Simulation summary

GGA-PBEsol run on Pt2Si (diplatinum silicide) (Fmmm), +1.2% biaxial strain in the (110) plane finished: near-Fermi-level density of states (DOS, window half-width ≈ 0.4 eV) = 0.268 states/eV per atom
r²SCAN run on Nd1 Rh2 Si2 (I4/mmm) finished: near-Fermi-level density of states (DOS, window half-width ≈ 0.4 eV) = 0.421 states/eV per atom
DFT-LDA run on C1 Ge1 Si4 (P3m1) finished: near-Fermi-level density of states (DOS, window half-width ≈ 0.4 eV) = 0.137 states/eV per atom
GGA-PBE run on Hf1 N4 Ti2 Zr1 (I4/mmm), molybdenum replacing hafnium, 1/4 substitution finished: near-Fermi-level density of states (DOS, window half-width ≈ 0.4 eV) = 0.403 states/eV per atom
GGA-PBEsol run on rock-salt HfN (Fm-3m) finished: near-Fermi-level density of states (DOS, window half-width ≈ 0.4 eV) = 0.297 states/eV per atom
DFT-LDA run on Tl2WCl6 (Fm-3m), neutral W-on-Tl antisite, 36-atom cell finished: near-Fermi-level density of states (DOS, window half-width ≈ 0.4 eV) = 0.695 states/eV per atom
optB88-vdW run on Al2 In2 N3 P1 (Pmm2), zinc replacing aluminum (next to 2 N), 1/8 substitution finished: near-Fermi-level density of states (DOS, window half-width ≈ 0.4 eV) = 0.088 states/eV per atom
r²SCAN run on rocksalt zirconium mononitride (Fm-3m), fluorine replacing nitrogen, 1/16 substitution finished: near-Fermi-level density of states (DOS, window half-width ≈ 0.4 eV) = 0.317 states/eV per atom
GGA-PBEsol run on Al1 Ga1 Sb2 (C222) finished: near-Fermi-level density of states (DOS, window half-width ≈ 0.4 eV) = 0.375 states/eV per atom
GGA-PBEsol run on A15 trichromium silicide, neutral silicon monovacancy, supercell of 32 atoms finished: near-Fermi-level density of states (DOS, window half-width ≈ 0.4 eV) = 0.675 states/eV per atom
GGA-PBEsol run on Li11Mg (P-6m2), Cd substituting for Li (site 4 of 6), 1 in 44 finished: near-Fermi-level density of states (DOS, window half-width ≈ 0.4 eV) = 0.439 states/eV per atom
RPBE run on B8 Hf1 Mo1 Zr2 (Pmmm), neutral molybdenum on the zirconium site (site 1 of 2), supercell of 24 atoms finished: near-Fermi-level density of states (DOS, window half-width ≈ 0.4 eV) = 0.322 states/eV per atom
DFT-LDA run on Hf1 Re1 S2 Se2 (P-6m2), neutral selenium monovacancy, supercell of 24 atoms finished: near-Fermi-level density of states (DOS, window half-width ≈ 0.4 eV) = 0.541 states/eV per atom
PW91 run on Hf1 S2 Te1, chlorine replacing tellurium in a sheet, x_Cl = 25% finished: near-Fermi-level density of states (DOS, window half-width ≈ 0.4 eV) = 0.161 states/eV per atom
GGA-PBE run on hexagonal Sc3In (P63/mmc), Pb substituting for In, 25% Pb (remark: doubtful) finished: near-Fermi-level density of states (DOS, window half-width ≈ 0.4 eV) = 1.438 states/eV per atom
GGA-PBEsol run on Ir2 Ni1 Ru1 Si8 (Cmmm) finished: near-Fermi-level density of states (DOS, window half-width ≈ 0.4 eV) = 0.352 states/eV per atom